Calculated properties

At the DFT (r2SCAN) level, TiPtNiZn (I-4m2) (-2.25% [100] uniaxial strain) shows a softest optical mode frequency at q = 0 (negative if unstable) of 140.9 1/cm.

According to DFT (r2SCAN), TaCr2SiC4 (P3m1) (pressurized to 4.5 GPa) has a softest optical mode frequency at q = 0 (negative if unstable) of 85.89 1/cm.

According to DFT-PBEsol, Ag4TiTe3S (Cm) has a softest optical mode frequency at q = 0 (negative if unstable) of 31.98 1/cm.

At the MACE-MPA-0 (machine-learned potential) level, Ti3O (R-3c) shows a softest optical mode frequency at q = 0 (negative if unstable) of 96.69 1/cm.

According to DFT-PBEsol, K4IBrCl2F4 (Amm2) (-4.5% (001) biaxial strain, out-of-plane dimension fixed) has a softest optical mode frequency at q = 0 (negative if unstable) of 45.31 1/cm, a relative permittivity ε_r (electronic contribution, averaged over directions) of 2.869 and a long-wavelength index of refraction (isotropic average) of 1.694.

According to DFT-PBEsol, ordered Cd0.2Hg0.4Zn0.4Se (I-4m2) has a softest optical mode frequency at q = 0 (negative if unstable) of 22.31 1/cm, an isotropic average of the lattice thermal conductivity tensor at 300 K of 1.558 W/m·K, a lattice contribution to the thermal conductivity normal to the c axis at 300 K of 1.820 W/m·K and an isotropic average of the lattice thermal conductivity tensor at 300 K in the absence of isotopic disorder of 1.575 W/m·K.

At the DFT-PBEsol level, LiPd2In (Fm-3m) shows a softest optical mode frequency at q = 0 (negative if unstable) of 125.8 1/cm.

At the DFT (r2SCAN) level, WNi4 (I4/m) shows a softest optical mode frequency at q = 0 (negative if unstable) of 179.4 1/cm.